{"compound": "bond scission of adsorbed Al(CH3)3I that gives Al(CH3)3* and I* on molybdenum (110)", "method": "harmonic transition-state theory on RPBE//rev-vdW-DF2", "remark": "an adsorbate has partly split; a pose with a barely broken bond is lower; further bonds break past the saddle", "log10 k_fwd (s⁻¹) at 200 °C": 12.1, "log10 k_fwd (s⁻¹) at 300 °C": 12.3, "log10 k_fwd (s⁻¹) at 400 °C": 12.4}
{"compound": "the reaction Al(acac)* → Al* + acac* on Ru(10-11)", "system": "acac: acetylacetonate", "method": "harmonic transition-state theory on RPBE//rev-vdW-DF2", "remark": "the barrier may be too low, as DFT didn't follow the whole path", "log10 k_fwd (s⁻¹) at 200 °C": -2.2, "log10 k_fwd (s⁻¹) at 300 °C": 0.5, "log10 k_fwd (s⁻¹) at 400 °C": 2.4, "log10 kb (s⁻¹ per site, unit coverages) at 300 °C": 3.1}